HSE06 on r2SCAN geometries predicts that an O atom (neighbours Ga at 1.81 Å (which has 4 O), Ga at 1.88 Å (4 O), In at 2.18 Å (4 O); 3.3 Å from the defect) at an O vacancy with one H 2.4 Å away (charge 0; as H on metal; the missing O was bonded to 2 In and 1 Zn; the metals nearest to the vacant site are In at 1.9 Å, In at 2.3 Å, Zn at 2.4 Å, In at 3.2 Å and Zn at 3.3 Å) in InGaZnO4 in a low-density amorphous state at 5.53 g/cm³ (remark: a learned potential made the glass; this form is never the stable one in HSE06) has an integrated s spin density within the atom's PAW sphere of 0.007 electrons and an on-site p spin magnetisation within the PAW radius of 0.032 electrons.